Simulation summary

At the r²SCAN level, Li$_{\mathrm{Al}}$-H$_{\mathrm{i}}$ in 2H-AlN (lowest-energy configuration for each charge state) (remark: not checked against measurements) shows a P$_{min}$ (q = -1, E$_{F}$ at VBM), lowest principal value of the elastic dipole tensor P$_{ij}$ (P > 0 for expansion) of 1.0 eV, a P$_{2}$ (principal elastic dipole components ordered P$_{1}$ ≤ P$_{2}$ ≤ P$_{3}$, positive = expansive), q = -1, E$_{F}$ = E$_{VBM}$ of 10.4 eV and a maximum eigenvalue of the elastic dipole tensor P$_{ij}$ for q = -1 and E$_{F}$ = E$_{VBM}$ (positive = expansive) of 10.4 eV.